{"compound": "La3O4", "space_group": "R-3m", "method": "r²SCAN", "D_calc [g/cm3]": 6.10, "decomposition energy ΔEd (compound minus competing phases) [meV/atom]": 36, "E_coh [eV/atom]": 6.78, "DOS at the Fermi level [per eV per atom]": 0.14}